First-principles data

With rVV10, we obtain for Sb substituting for V (next to 3 S and 3 Se) in V2Pt2S3Se5 in P1 (1 in 4) a substitution energy E_sub of 2.0 eV.